First-principles data

r2SCAN run on PbMo6S8 [R-3] finished: energy of formation = -0.80 eV/atom
r2SCAN+rVV10 run on AlMnF5 [Cmcm] finished: energy of formation = -3.46 eV/atom
r2SCAN+U run on VBrCl2 [P-1] finished: energy of formation = -1.35 eV/atom
r2SCAN run on SrCaAu2P2 [P63/mmc] finished: energy of formation = -1.02 eV/atom
r2SCAN run on NaBiSnS4 [Pnma] finished: energy of formation = -0.67 eV/atom
r2SCAN+rVV10 run on InBiSe2S [Pnma] finished: energy of formation = -0.57 eV/atom
PBE run on Co9P [P4/m] finished: energy of formation = -0.04 eV/atom
PBE run on Pt2KTe2 [I4/mmm] finished: energy of formation = -0.33 eV/atom
PBE run on fluorite-type titanium hydride finished: energy of formation = -0.49 eV/atom; vs lab value: formation enthalpy = -144 kJ/mol (cubic, 298 K)
r2SCAN run on AgCsF5 [P2_1] finished: energy of formation = -1.67 eV/atom
r2SCAN run on Gd3Mg5Tl4 [P2/m] finished: energy of formation = -0.27 eV/atom
r2SCAN run on AgNb2C [P6_3/mmc] finished: energy of formation = -0.27 eV/atom
r2SCAN run on Hg4AgO4F [C2/c] finished: energy of formation = -0.55 eV/atom
r2SCAN run on NiNa2As2 [Cmcm] finished: energy of formation = -0.47 eV/atom
r2SCAN run on Ni16V6Si7 [Fm-3m] finished: energy of formation = -0.50 eV/atom
HSEsol run on Al2TeS2 [Cmc2_1] finished: energy of formation = -0.95 eV/atom
r2SCAN+rVV10 run on cubic antiperovskite SnBa3N finished: energy of formation = -0.73 eV/atom
r2SCAN run on Bi3Rh [Pnma] finished: energy of formation = -0.12 eV/atom
r2SCAN+U run on CoMgF6 [R-3] finished: energy of formation = -2.53 eV/atom
r2SCAN+rVV10 run on orthorhombic potassium thioantimonate finished: energy of formation = -1.08 eV/atom
r2SCAN+rVV10 run on Pt3Bi4Se3 [P31m] finished: energy of formation = -0.17 eV/atom
r2SCAN run on TcSrAsF [P4/nmm] finished: energy of formation = -2.00 eV/atom
r2SCAN run on PbIn2Rh3 [P6/mmm] finished: energy of formation = -0.32 eV/atom
r2SCAN+U+rVV10 run on WFeCl6 [Cm] finished: energy of formation = -1.03 eV/atom